Simulation summary

We ran HSE06 + SOC on mobile holes (h⁺) in orthorhombic La3BiO7 (Cmcm) and found that its absolute Seebeck coefficient S(T = 900 K) at doping level N = 1e+18 cm⁻³ is 764 μV K⁻¹, its absolute Seebeck coefficient S(T = 900 K) at doping level N = 1e+19 cm⁻³ is 566 μV K⁻¹, its absolute Seebeck coefficient S(T = 900 K) at doping level N = 1e+20 cm⁻³ is 369 μV K⁻¹ and its absolute Seebeck coefficient S(T = 900 K) at doping level N = 1e+21 cm⁻³ is 179 μV K⁻¹.
When electrons in Li7TaO6 (R3) is calculated with HSE06 + SOC, the absolute Seebeck coefficient S(T = 900 K) at doping level N = 1e+18 cm⁻³ is -853 μV K⁻¹, the absolute Seebeck coefficient S(T = 900 K) at doping level N = 1e+19 cm⁻³ is -654 μV K⁻¹, the absolute Seebeck coefficient S(T = 900 K) at doping level N = 1e+20 cm⁻³ is -456 μV K⁻¹ and the absolute Seebeck coefficient S(T = 900 K) at doping level N = 1e+21 cm⁻³ is -255 μV K⁻¹.
When mobile holes (h⁺) in orthorhombic Ba2SrSnO (Imma) is calculated with r²SCAN + SOC (remark: The undoped crystal's own electrons and holes change the coefficient by 10 μV/K or more up to 10¹⁹ per cm³ at 300 K, up to 10²⁰ at 600 K and up to 10²⁰ at 900 K, and the second set's often at heavier doping and lower temperature too. Those values, of which some even have their sign reversed, hang on the overlap, and on giving electrons and holes the same relaxation time. r2SCAN can close a real gap. HSE06 gives these bands no gap), the absolute Seebeck coefficient S(T = 900 K) at doping level N = 1e+18 cm⁻³ is 12 μV K⁻¹, the absolute Seebeck coefficient S(T = 900 K) at doping level N = 1e+19 cm⁻³ is 24 μV K⁻¹, the absolute Seebeck coefficient S(T = 900 K) at doping level N = 1e+20 cm⁻³ is 97 μV K⁻¹ and the absolute Seebeck coefficient S(T = 900 K) at doping level N = 1e+21 cm⁻³ is 82 μV K⁻¹.
We ran HSE06 + SOC on mobile holes (h⁺) in rhombohedral BiSc3(BO3)4 (R32) and found that its absolute Seebeck coefficient S(T = 900 K) at doping level N = 1e+18 cm⁻³ is 780 μV K⁻¹, its absolute Seebeck coefficient S(T = 900 K) at doping level N = 1e+19 cm⁻³ is 582 μV K⁻¹, its absolute Seebeck coefficient S(T = 900 K) at doping level N = 1e+20 cm⁻³ is 383 μV K⁻¹ and its absolute Seebeck coefficient S(T = 900 K) at doping level N = 1e+21 cm⁻³ is 184 μV K⁻¹.